Compound  System  Method  Remark  Formation energy ΔEf with respect to 0.25 TiO2 + 0.75 SnO2, both in the rutile structure [meV per formula unit]
rutile TiO2 with 6 Sn for Ti in 8 formula units  one quasi-random cell, stress-free  HSE06 on r²SCAN+rVV10 geometries  not checked against measurements  73.9